Ba6Y3Cu9O20 (space group P-1) / r2SCAN / nearest-neighbour Cu–O distance: 1.80 Å / nearest-neighbour Y–O distance: 2.38 Å / nearest-neighbour Ba–O distance: 2.71 Å